InGaZnO4 (amorphous), Zn atom (neighbours O at 1.97, 2.00, 2.05 and 2.11 Å; nearest metal In at 2.98 Å; 1.86 Å from the defect) at an O vacancy (charge +2; the missing O was bonded to 1 In, 1 Ga and 2 Zn; nearest metals Zn at 1.9 Å, Ga at 2.4 Å, Zn at 2.5 Å, In at 2.6 Å and Ga at 3.4 Å) by r2SCAN (remark: not checked against measurements; a learned potential made the glass; includes a lasting rearrangement of the glass; without the cell's charged background, about 0.2 eV higher per unit of positive charge; with the core hole its sign may differ) -> initial-state Zn 1s binding-energy shift (relative to its element's mean in the defect-free film) 0.43 eV, initial-state Zn 1s binding-energy shift (relative to the same atom without the defect) 0.65 eV